Computed values

| Crystal | Space group | Functional | Phonon energy below which half of the resistivity at 77 K lies [meV] |
|---|---|---|---|
| Hf5 Si3 | P6$_3$/mcm | PBEsol with spin–orbit coupling | 13 |
| ScSn2 | I41/amd | r²SCAN | 10 |
| Hf1 N2 Ti1 | R$\bar{3}$m | PBEsol with spin–orbit coupling | 21 |
| B11 ZrAg | - | r²SCAN | 12 |
| Ag1 Li2 Sn2 | I4$_1$/amd | PBEsol with spin–orbit coupling | 8.0 |
| Si1 W1 | P4/nmm | r²SCAN | 19 |
| Ga5 Pt1 Sc3 | P$\bar{6}$2m | PBEsol with spin–orbit coupling | 17 |
| O1 Ti3 Zn3 | Fd$\bar{3}$m | r²SCAN | 18 |
| La3 S1 Te2 | P$\bar{3}$m1 | PBEsol with spin–orbit coupling | 10 |
| Ca1 Ga1 N1 | P4/nmm | r²SCAN | 12 |
| TaMo3 | Immm | PBEsol with spin–orbit coupling | 22 |
| Se1 Si1 Zr1 | P4/nmm | r²SCAN | 18 |